Computed values

compound, space group, case, theory, computed smallest direct gap [eV]
Ga₂InP₃, Cmc2₁, -, WC, 1.077
ZnCdSeTe, P3m1, -, LAK, 0.604
MgCaS₂, R-3m, "(10-10) face, 4.5 Å film", HSEsol, 3.120
HfSiO₄, Cmmm, -, revTPSS, 1.876
BiSbTe3, R3m, "sheet, 1 layer", PBEsol+D3(BJ), 1.058
SnLi₂N₂, P-3m1, -, rVV10, 2.258
ordered Sn₀.₅Ge₀.₅O₂, P-42₁m, "(100) face, 9.2 Å film", HSE06@PBE, 3.340
ordered W₀.₅Mo₀.₅O₃, Pm, -, r2SCAN, 2.623